Simulation summary

compound & case & functional & remark & d$_{avg}$ of the bonds involved in the stretching mode [Å] & axial component of the bond's Cartesian interatomic force constant [eV/Å²] \\
\hline
hydroxylated (101) face of α-cristobalite SiO$_2$ with 4.9 OH nm⁻² present as single silanols & band of the antisymmetric C-H stretch of CH3 bonded to N (the higher in wavenumber of 2 such; 9 modes per cell) at the reacting site after the step Zn-O-H* + Hf(NMe2)4 → Zn-O-Hf(NMe2)3* + HNMe2 (earlier: ZnMe2 binds at O-H and loses Me as CH4, then H2O replaces the grafted group's Me with OH, releasing CH4), 1.6 nm² surface cell & r2SCAN+rVV10 & the product may have lower forms & 1.097 & 28.7 \\